baddeleyite-type HfO2, point defect Ca_{Hf}, overall spin moment 0 μB when the defect charge is 0, 1 μB when it is -1, metastable arrangement when it is -1 by HSE06 (remark: one charge is never the lowest (negative U); such values missed their lab check) => Franck–Condon energy EFC in final charge state -1, from the ground-state geometry of initial charge state 0 4.14 eV